Calculated properties

LaZrCo10 (Pmmm, #47), neutral H interstitial (H_i), 24 atoms per supercell, pure elements as reference by r²SCAN (remark: doubtful: it includes the strain energy of another functional's geometry) → E_form 0.10 eV
La2Pd4InAl3 (C222, #21), neutral vacant Al site (Va_Al) (5-fold site), 30 atoms per supercell, pure elements as reference by r²SCAN (remark: doubtful) → E_form 1.89 eV
CsKMg2Sb2 (P4mm, #99), neutral vacant Sb site (Va_Sb) (site 2 of 2), 24 atoms per supercell, pure elements as reference by PET-OMat-S (machine-learned potential) → E_form 2.77 eV
RaGa2SiSe6 (P1, #1), neutral Cu interstitial (Cu_i), 30 atoms per supercell, pure elements as reference by SCAN+rVV10 (remark: doubtful: it includes the strain energy of another functional's geometry) → E_form 2.10 eV
LaYAsSb (R3m, #160), neutral vacant Sb site (Va_Sb), 28 atoms per supercell, pure elements as reference by HSE (remark: doubtful: it includes the strain energy of another functional's geometry) → E_form 3.09 eV
In5AlN4As2 (P3m1, #156), neutral vacant As site (Va_As) (next to 4 In), 36 atoms per supercell, pure elements as reference by r²SCAN → E_form -0.88 eV
NiCo2Te4 (I41/amd, #141), neutral antisite Ni on the Co sublattice (Ni_Co), 28 atoms per supercell, pure elements as reference by AM05 (remark: doubtful: it includes the strain energy of another functional's geometry) → E_form -0.01 eV
Ga3AlP3As (Pmm2, #25), neutral antisite Ga on the As sublattice (Ga_As) (next to 4 Al), 32 atoms per supercell, pure elements as reference by SevenNet-l3i5 (machine-learned potential) → E_form 2.39 eV
Zr5GaSn2 (C2/c, #15), neutral antisite Zr on the Sn sublattice (Zr_Sn), 32 atoms per supercell, pure elements as reference by PET-OMat-S (machine-learned potential) → E_form 2.04 eV
Na2SnF6 (P-31m, #162), neutral vacant F site (Va_F), 27 atoms per supercell, pure elements as reference by r²SCAN → E_form 5.16 eV
BaSr3S4 (Cmmm), neutral S vacancy (next to 2 Ba and 4 Sr), 48-atom cell, from the pure elements by r²SCAN → E_form 5.38 eV
CaMoSiO5 (C2/c, #15), neutral vacant Ca site (Va_Ca), 32 atoms per supercell, pure elements as reference by LDA (remark: doubtful: it includes the strain energy of another functional's geometry) → E_form 4.93 eV
Be2CdZn2Se5 (R3m), neutral Se vacancy (next to 1 Be and 3 Zn), 40-atom cell, from the pure elements by GGA-PBEsol → E_form 3.68 eV
CsMg4SbBi2 (P4/mmm, #123), neutral Bi interstitial (Bi_i), 32 atoms per supercell, pure elements as reference by vdW-DF-C09 (remark: doubtful: it includes the strain energy of another functional's geometry) → E_form 1.51 eV
CaO4Cl2, neutral vacant Cl site (Va_Cl) in a sheet, 28 atoms per supercell, pure elements as reference by r²SCAN+rVV10 → E_form 0.99 eV
InSb2Se, neutral Se-on-In antisite in a sheet, 36-atom cell, from the pure elements by GGA-PBEsol → E_form 1.52 eV